Computed values

tetragonal Zr5SnP2 (#140) by r²SCAN -> ρλ product along the least favorable axis 22.3 ×10⁻¹⁶ Ω m²
tetragonal CrMn3Pt12 (#123) by r²SCAN -> avg. Bader charge (Cr) 1.21 e, avg. Bader charge (Mn) 1.12 e, avg. Bader charge (Pt) -0.38 e
Sr2TiWO6 (P-1) by HSE06 -> calculated bandgap 0.0 eV
rhombohedral Ru3Se8 (#148) by r²SCAN (remark: metallic, and in good metals electrons carry most of the heat) -> bulk/shear modulus ratio 1.35, longitudinal wave velocity 4.93 km s⁻¹, transverse sound velocity 3.01 km s⁻¹, vm 3.32 km s⁻¹, Debye temperature TD 366 K, minimum phonon thermal conductivity 0.83 W/m-K
rhombohedral Na2Mn(CO3)2 (#148) by r²SCAN+U -> O NQCC (absolute value) 7.81 MHz, highest nuclear quadrupole resonance frequency of oxygen 2.07 MHz
trigonal Rb3CdZn2F9 (#164) by HSE06 -> calculated smallest direct gap 6.27 eV, calculated energy gap including spin-orbit interaction 5.88 eV
hexagonal Mg2RhGe (#194) by r²SCAN -> spectral width of the hyperbolic regime 0.27 eV, mean interband ε″ (800–2500 nm) 18
YPd2Ga2 (I4/mmm) by r²SCAN -> stiffness coefficient c11 112 GPa, stiffness coefficient c12 100 GPa, stiffness coefficient c13 109 GPa, stiffness coefficient c33 157 GPa, stiffness coefficient c44 44.9 GPa, stiffness coefficient c66 25.3 GPa
hexagonal Rh5PdSn3 (#193), 119Sn Mössbauer spectrum by r²SCAN -> isomer shift (IS) at the Sn site relative to CaSnO3 or SnO2 1.46 mm/s, Mössbauer quadrupole splitting of tin -1.01 mm/s, tin electric field gradient (Vzz) 12.1 ×10²¹ V/m², quadrupole asymmetry parameter for tin 0.18
tetragonal K4AtO5 (#79) by HSE06 -> calculated smallest direct gap 1.78 eV, calculated energy gap including spin-orbit interaction 1.66 eV
monoclinic BiInS (#12) by r²SCAN+rVV10 -> stiffness coefficient c46 1.0 GPa
monoclinic LaAtBr2 (#11) by r²SCAN+rVV10 -> electron DOS mass mde 11 m0, electron effective density of states (Nc) at 300 K 9.7e+20 cm⁻³, energy separation to the next conduction band 0.00 eV, effective mass (holes) 1.5 m0, effective hole mass for density of states calculations 1.6 m0, effective valence band density of states (300 K) 5.1e+19 cm⁻³
tetragonal Ni2GaAl3 (#115) by r²SCAN -> Im ε_inter at ħω = 0.5 eV 53, Im ε_inter at ħω = 0.75 eV 33, Im ε_inter at ħω = 1 eV 13, Im ε_inter at ħω = 1.25 eV 6.6, Im ε_inter at ħω = 1.5 eV 4.3, Im ε_inter at ħω = 2 eV 6.0
hexagonal ZrFe3Ge2 (#194) by r²SCAN -> average atomic basin volume of zirconium from Bader analysis 15.1 Å3, average atomic basin volume of iron from Bader analysis 12.2 Å3, average atomic basin volume of germanium from Bader analysis 18.0 Å3
K5Eu3Cl12 (P-62m) by r²SCAN+rVV10 -> calculated bandgap 0.0 eV
monoclinic Nb2V4Sn3C3 (#15) by r²SCAN -> atomic volume 14 Å³ per atom